Zr2TaNbO8F2 (space group P2), +2.25% biaxial strain in the (001) plane by DFT (r2SCAN) → calculated energy band gap 3.64 eV